Relaxed structures from a DFT study of TaSi2 (P6222); C40 structure, in shear on (11-20) along [0001]

They can include metastable forms, forms that only their symmetry keeps from distorting, and reference structures, such as a clean host or a free molecule. Many lattices were held, and may come from another functional.

The crystal (TaSi2), relaxed in r2SCAN with its shear strain held at 1.4% and its other strains free:
{"group": "C2", "cell": {"a": 4.778, "b": 8.274, "c": 6.555, "beta": 90.8}, "sites": [["Si", "2a", 0, 0.1574, 0], ["Si", "2a", 0, 0.8409, 0], ["Si", "4c", 0.2362, 0.0795, 0.6664], ["Si", "4c", 0.2387, 0.9212, 0.3331], ["Ta", "2a", 0, 0.4992, 0], ["Ta", "4c", 0.2488, 0.7505, 0.6667]]}

The crystal (TaSi2), relaxed in r2SCAN with its shear strain held at 3.5% and its other strains free:
{"group": "C2", "cell": {"a": 4.783, "b": 8.272, "c": 6.557, "beta": 92.0}, "sites": [["Si", "2a", 0, 0.156, 0], ["Si", "2a", 0, 0.8394, 0], ["Si", "4c", 0.2342, 0.0802, 0.6661], ["Si", "4c", 0.2408, 0.9218, 0.3329], ["Ta", "2a", 0, 0.4981, 0], ["Ta", "4c", 0.247, 0.7512, 0.6668]]}

The crystal (TaSi2), relaxed in r2SCAN with its shear strain held at 7% and its other strains free:
{"group": "C2", "cell": {"a": 4.798, "b": 8.265, "c": 6.562, "beta": 94.0}, "sites": [["Si", "2a", 0, 0.1537, 0], ["Si", "2a", 0, 0.837, 0], ["Si", "4c", 0.2312, 0.0817, 0.6654], ["Si", "4c", 0.2444, 0.9226, 0.3327], ["Ta", "2a", 0, 0.4962, 0], ["Ta", "4c", 0.2439, 0.7523, 0.6672]]}

The crystal (TaSi2), relaxed in r2SCAN with its shear strain held at 10.5% and its other strains free:
{"group": "C2", "cell": {"a": 4.824, "b": 8.256, "c": 6.57, "beta": 95.97}, "sites": [["Si", "2a", 0, 0.1512, 0], ["Si", "2a", 0, 0.8346, 0], ["Si", "4c", 0.2289, 0.0833, 0.6647], ["Si", "4c", 0.2479, 0.9232, 0.3325], ["Ta", "2a", 0, 0.4941, 0], ["Ta", "4c", 0.241, 0.7535, 0.6679]]}

The crystal (TaSi2), relaxed in r2SCAN with its shear strain held at 14% and its other strains free:
{"group": "C2", "cell": {"a": 4.863, "b": 8.247, "c": 6.577, "beta": 97.91}, "sites": [["Si", "2a", 0, 0.1481, 0], ["Si", "2a", 0, 0.8319, 0], ["Si", "4c", 0.2271, 0.0855, 0.6637], ["Si", "4c", 0.2484, 0.4237, 0.6674], ["Ta", "2a", 0, 0.4916, 0], ["Ta", "4c", 0.2383, 0.755, 0.6692]]}

The crystal (TaSi2), relaxed in r2SCAN with its shear strain held at 17.5% and its other strains free:
{"group": "C2", "cell": {"a": 4.907, "b": 8.234, "c": 6.594, "beta": 99.81}, "sites": [["Si", "2a", 0, 0.144, 0], ["Si", "2a", 0, 0.8292, 0], ["Si", "4c", 0.2259, 0.0881, 0.6623], ["Si", "4c", 0.244, 0.4241, 0.667], ["Ta", "2a", 0, 0.4886, 0], ["Ta", "4c", 0.236, 0.7569, 0.6708]]}

The crystal (TaSi2), relaxed in r2SCAN with its shear strain held at 19.25% and its other strains free:
{"group": "C2", "cell": {"a": 4.93, "b": 8.229, "c": 6.603, "beta": 100.75}, "sites": [["Si", "2a", 0, 0.142, 0], ["Si", "2a", 0, 0.8285, 0], ["Si", "4c", 0.2253, 0.0894, 0.6614], ["Si", "4c", 0.2407, 0.424, 0.6666], ["Ta", "2a", 0, 0.4873, 0], ["Ta", "4c", 0.2341, 0.7577, 0.6719]]}

The crystal (TaSi2), relaxed in r2SCAN with its shear strain held at 24.5% and its other strains free:
{"group": "C2", "cell": {"a": 4.898, "b": 8.238, "c": 6.772, "beta": 103.83}, "sites": [["Si", "2a", 0, 0.1418, 0], ["Si", "2a", 0, 0.8335, 0], ["Si", "4c", 0.1745, 0.1015, 0.6631], ["Si", "4c", 0.1773, 0.4127, 0.6607], ["Ta", "2a", 0, 0.4919, 0], ["Ta", "4c", 0.1839, 0.7523, 0.6844]]}

The crystal (TaSi2), relaxed in r2SCAN with its shear strain held at 22.75% and its other strains free:
{"group": "C2", "cell": {"a": 4.912, "b": 8.225, "c": 6.708, "beta": 102.78}, "sites": [["Si", "2a", 0, 0.1427, 0], ["Si", "2a", 0, 0.8342, 0], ["Si", "4c", 0.1886, 0.0977, 0.6593], ["Si", "4c", 0.1891, 0.4137, 0.66], ["Ta", "2a", 0, 0.4924, 0], ["Ta", "4c", 0.1927, 0.754, 0.6834]]}

The crystal (TaSi2), relaxed in r2SCAN with its shear strain held at 21.88% and its other strains free:
{"group": "C2", "cell": {"a": 4.954, "b": 8.206, "c": 6.646, "beta": 102.18}, "sites": [["Si", "2a", 0, 0.1414, 0], ["Si", "2a", 0, 0.831, 0], ["Si", "4c", 0.2131, 0.0914, 0.6578], ["Si", "4c", 0.2207, 0.4202, 0.6627], ["Ta", "2a", 0, 0.4892, 0], ["Ta", "4c", 0.2136, 0.7576, 0.6791]]}

The crystal (TaSi2), relaxed in r2SCAN with its shear strain held at 21.44% and its other strains free:
{"group": "C2", "cell": {"a": 4.955, "b": 8.214, "c": 6.63, "beta": 101.93}, "sites": [["Si", "2a", 0, 0.1409, 0], ["Si", "2a", 0, 0.8297, 0], ["Si", "4c", 0.2183, 0.0908, 0.6591], ["Si", "4c", 0.2287, 0.422, 0.6644], ["Ta", "2a", 0, 0.488, 0], ["Ta", "4c", 0.2211, 0.7579, 0.6767]]}

The crystal (TaSi2), relaxed in r2SCAN with its shear strain held at 20.15% and its other strains free:
{"group": "C2", "cell": {"a": 4.94, "b": 8.223, "c": 6.614, "beta": 101.24}, "sites": [["Si", "2a", 0, 0.1415, 0], ["Si", "2a", 0, 0.8289, 0], ["Si", "4c", 0.2227, 0.09, 0.6605], ["Si", "4c", 0.2361, 0.4233, 0.6658], ["Ta", "2a", 0, 0.4875, 0], ["Ta", "4c", 0.2291, 0.7578, 0.6737]]}

The crystal (TaSi2), relaxed in r2SCAN with its shear strain held at 20.61% and its other strains free:
{"group": "C2", "cell": {"a": 4.947, "b": 8.22, "c": 6.617, "beta": 101.48}, "sites": [["Si", "2a", 0, 0.1411, 0], ["Si", "2a", 0, 0.8288, 0], ["Si", "4c", 0.2222, 0.0902, 0.6601], ["Si", "4c", 0.2349, 0.4231, 0.6655], ["Ta", "2a", 0, 0.4874, 0], ["Ta", "4c", 0.228, 0.758, 0.6742]]}

The crystal (TaSi2), relaxed in r2SCAN with its shear strain held at 21% and its other strains free:
{"group": "C2", "cell": {"a": 4.951, "b": 8.218, "c": 6.623, "beta": 101.69}, "sites": [["Si", "2a", 0, 0.141, 0], ["Si", "2a", 0, 0.8292, 0], ["Si", "4c", 0.2209, 0.0905, 0.6596], ["Si", "4c", 0.2325, 0.4227, 0.6651], ["Ta", "2a", 0, 0.4875, 0], ["Ta", "4c", 0.2254, 0.758, 0.6752]]}

The crystal (TaSi2), relaxed in PBEsol with its shear strain held at 1.4% and its other strains free:
{"group": "C2", "cell": {"a": 4.763, "b": 8.247, "c": 6.56, "beta": 90.8}, "sites": [["Si", "2a", 0, 0.1583, 0], ["Si", "2a", 0, 0.8398, 0], ["Si", "4c", 0.2375, 0.0801, 0.6665], ["Si", "4c", 0.2403, 0.9208, 0.3331], ["Ta", "2a", 0, 0.4992, 0], ["Ta", "4c", 0.2487, 0.7505, 0.6667]]}

The crystal (TaSi2), relaxed in PBEsol with its shear strain held at 3.5% and its other strains free:
{"group": "C2", "cell": {"a": 4.767, "b": 8.245, "c": 6.561, "beta": 92.0}, "sites": [["Si", "2a", 0, 0.1568, 0], ["Si", "2a", 0, 0.8383, 0], ["Si", "4c", 0.2354, 0.0808, 0.6662], ["Si", "4c", 0.2425, 0.9214, 0.3329], ["Ta", "2a", 0, 0.498, 0], ["Ta", "4c", 0.2468, 0.7512, 0.6668]]}

The crystal (TaSi2), relaxed in PBEsol with its shear strain held at 7% and its other strains free:
{"group": "C2", "cell": {"a": 4.783, "b": 8.239, "c": 6.566, "beta": 94.0}, "sites": [["Si", "2a", 0, 0.1543, 0], ["Si", "2a", 0, 0.8357, 0], ["Si", "4c", 0.2323, 0.0824, 0.6655], ["Si", "4c", 0.2464, 0.9223, 0.3327], ["Ta", "2a", 0, 0.4959, 0], ["Ta", "4c", 0.2436, 0.7524, 0.6672]]}

The crystal (TaSi2), relaxed in PBEsol with its shear strain held at 10.5% and its other strains free:
{"group": "C2", "cell": {"a": 4.809, "b": 8.229, "c": 6.574, "beta": 95.97}, "sites": [["Si", "2a", 0, 0.1515, 0], ["Si", "2a", 0, 0.833, 0], ["Si", "4c", 0.2297, 0.0842, 0.6648], ["Si", "4c", 0.2497, 0.423, 0.6674], ["Ta", "2a", 0, 0.4936, 0], ["Ta", "4c", 0.2405, 0.7537, 0.6679]]}

The crystal (TaSi2), relaxed in PBEsol with its shear strain held at 14% and its other strains free:
{"group": "C2", "cell": {"a": 4.846, "b": 8.218, "c": 6.582, "beta": 97.91}, "sites": [["Si", "2a", 0, 0.1482, 0], ["Si", "2a", 0, 0.8301, 0], ["Si", "4c", 0.2275, 0.0865, 0.664], ["Si", "4c", 0.2455, 0.4236, 0.6673], ["Ta", "2a", 0, 0.491, 0], ["Ta", "4c", 0.2375, 0.7552, 0.6691]]}

The crystal (TaSi2), relaxed in PBEsol with its shear strain held at 17.5% and its other strains free:
{"group": "C2", "cell": {"a": 4.889, "b": 8.207, "c": 6.597, "beta": 99.81}, "sites": [["Si", "2a", 0, 0.144, 0], ["Si", "2a", 0, 0.8273, 0], ["Si", "4c", 0.2256, 0.0893, 0.6628], ["Si", "4c", 0.2407, 0.4241, 0.6668], ["Ta", "2a", 0, 0.4879, 0], ["Ta", "4c", 0.2345, 0.757, 0.6708]]}

The crystal (TaSi2), relaxed in PBEsol with its shear strain held at 21% and its other strains free:
{"group": "C2", "cell": {"a": 4.933, "b": 8.185, "c": 6.63, "beta": 101.7}, "sites": [["Si", "2a", 0, 0.1415, 0], ["Si", "2a", 0, 0.8278, 0], ["Si", "4c", 0.2166, 0.0917, 0.6602], ["Si", "4c", 0.2258, 0.4221, 0.6641], ["Ta", "2a", 0, 0.4878, 0], ["Ta", "4c", 0.2193, 0.7576, 0.6763]]}

The crystal (TaSi2), relaxed in PBEsol with its shear strain held at 24.5% and its other strains free:
{"group": "C2", "cell": {"a": 4.902, "b": 8.192, "c": 6.754, "beta": 103.77}, "sites": [["Si", "2a", 0, 0.142, 0], ["Si", "2a", 0, 0.8309, 0], ["Si", "4c", 0.1781, 0.1005, 0.6626], ["Si", "4c", 0.181, 0.4146, 0.6608], ["Ta", "2a", 0, 0.4909, 0], ["Ta", "4c", 0.1857, 0.753, 0.6834]]}

The crystal (TaSi2), relaxed in PBEsol with its shear strain held at 19.11% and its other strains free:
{"group": "C2", "cell": {"a": 4.911, "b": 8.199, "c": 6.608, "beta": 100.68}, "sites": [["Si", "2a", 0, 0.1425, 0], ["Si", "2a", 0, 0.827, 0], ["Si", "4c", 0.2233, 0.0903, 0.6619], ["Si", "4c", 0.2361, 0.4237, 0.666], ["Ta", "2a", 0, 0.4873, 0], ["Ta", "4c", 0.2303, 0.7575, 0.6725]]}

The crystal (TaSi2), relaxed in PBEsol with its shear strain held at 20.53% and its other strains free:
{"group": "C2", "cell": {"a": 4.929, "b": 8.189, "c": 6.621, "beta": 101.44}, "sites": [["Si", "2a", 0, 0.1416, 0], ["Si", "2a", 0, 0.8272, 0], ["Si", "4c", 0.2195, 0.0913, 0.6609], ["Si", "4c", 0.2301, 0.4229, 0.6649], ["Ta", "2a", 0, 0.4873, 0], ["Ta", "4c", 0.2239, 0.7578, 0.6749]]}

The crystal (TaSi2), relaxed in PBEsol with its shear strain held at 20.06% and its other strains free:
{"group": "C2", "cell": {"a": 4.923, "b": 8.194, "c": 6.616, "beta": 101.19}, "sites": [["Si", "2a", 0, 0.1417, 0], ["Si", "2a", 0, 0.8269, 0], ["Si", "4c", 0.2212, 0.091, 0.6613], ["Si", "4c", 0.2327, 0.4233, 0.6654], ["Ta", "2a", 0, 0.4871, 0], ["Ta", "4c", 0.2268, 0.7578, 0.6739]]}

The crystal (TaSi2), relaxed in RPBE with its shear strain held at 1.4% and its other strains free:
{"group": "C2", "cell": {"a": 4.827, "b": 8.358, "c": 6.623, "beta": 90.8}, "sites": [["Si", "2a", 0, 0.1578, 0], ["Si", "2a", 0, 0.8403, 0], ["Si", "4c", 0.2368, 0.0798, 0.6665], ["Si", "4c", 0.2395, 0.921, 0.3331], ["Ta", "2a", 0, 0.4992, 0], ["Ta", "4c", 0.2488, 0.7505, 0.6667]]}

The crystal (TaSi2), relaxed in RPBE with its shear strain held at 3.5% and its other strains free:
{"group": "C2", "cell": {"a": 4.831, "b": 8.356, "c": 6.625, "beta": 92.0}, "sites": [["Si", "2a", 0, 0.1565, 0], ["Si", "2a", 0, 0.8389, 0], ["Si", "4c", 0.2349, 0.0805, 0.6661], ["Si", "4c", 0.2415, 0.9216, 0.3329], ["Ta", "2a", 0, 0.498, 0], ["Ta", "4c", 0.2469, 0.7512, 0.6668]]}

The crystal (TaSi2), relaxed in RPBE with its shear strain held at 7% and its other strains free:
{"group": "C2", "cell": {"a": 4.848, "b": 8.349, "c": 6.63, "beta": 94.0}, "sites": [["Si", "2a", 0, 0.1541, 0], ["Si", "2a", 0, 0.8365, 0], ["Si", "4c", 0.232, 0.082, 0.6655], ["Si", "4c", 0.2452, 0.9224, 0.3327], ["Ta", "2a", 0, 0.496, 0], ["Ta", "4c", 0.2438, 0.7523, 0.6672]]}

The crystal (TaSi2), relaxed in RPBE with its shear strain held at 10.5% and its other strains free:
{"group": "C2", "cell": {"a": 4.875, "b": 8.339, "c": 6.639, "beta": 95.97}, "sites": [["Si", "2a", 0, 0.1514, 0], ["Si", "2a", 0, 0.834, 0], ["Si", "4c", 0.2296, 0.0838, 0.6648], ["Si", "4c", 0.249, 0.923, 0.3326], ["Ta", "2a", 0, 0.4938, 0], ["Ta", "4c", 0.2408, 0.7536, 0.668]]}

The crystal (TaSi2), relaxed in RPBE with its shear strain held at 14% and its other strains free:
{"group": "C2", "cell": {"a": 4.915, "b": 8.328, "c": 6.649, "beta": 97.9}, "sites": [["Si", "2a", 0, 0.1483, 0], ["Si", "2a", 0, 0.8312, 0], ["Si", "4c", 0.2276, 0.0861, 0.664], ["Si", "4c", 0.247, 0.4235, 0.6673], ["Ta", "2a", 0, 0.4913, 0], ["Ta", "4c", 0.238, 0.755, 0.6692]]}

The crystal (TaSi2), relaxed in RPBE with its shear strain held at 17.5% and its other strains free:
{"group": "C2", "cell": {"a": 4.959, "b": 8.317, "c": 6.666, "beta": 99.8}, "sites": [["Si", "2a", 0, 0.1442, 0], ["Si", "2a", 0, 0.8286, 0], ["Si", "4c", 0.2261, 0.0887, 0.6627], ["Si", "4c", 0.2423, 0.4239, 0.6668], ["Ta", "2a", 0, 0.4884, 0], ["Ta", "4c", 0.2352, 0.7568, 0.6708]]}

The crystal (TaSi2), relaxed in RPBE with its shear strain held at 21% and its other strains free:
{"group": "C2", "cell": {"a": 5.006, "b": 8.296, "c": 6.699, "beta": 101.68}, "sites": [["Si", "2a", 0, 0.1416, 0], ["Si", "2a", 0, 0.8295, 0], ["Si", "4c", 0.218, 0.0908, 0.6597], ["Si", "4c", 0.228, 0.422, 0.6643], ["Ta", "2a", 0, 0.4883, 0], ["Ta", "4c", 0.2206, 0.7575, 0.6763]]}

The crystal (TaSi2), relaxed in RPBE with its shear strain held at 19.25% and its other strains free:
{"group": "C2", "cell": {"a": 4.984, "b": 8.308, "c": 6.679, "beta": 100.74}, "sites": [["Si", "2a", 0, 0.1426, 0], ["Si", "2a", 0, 0.8285, 0], ["Si", "4c", 0.2239, 0.0898, 0.6616], ["Si", "4c", 0.2375, 0.4234, 0.666], ["Ta", "2a", 0, 0.4877, 0], ["Ta", "4c", 0.2309, 0.7574, 0.6726]]}
